First-principles data

We ran DFT-r2SCAN on cubic Laves phase TaBe2 and found that its density is 9.60 g/cm³, its energy above competing phases is 30 meV/atom, its cohesive energy is 5.38 eV/atom and its states at Fermi level is 0.41 per eV per atom. Experimentally, it has a density of 9.79 g/cm³ (powder, pycnometry).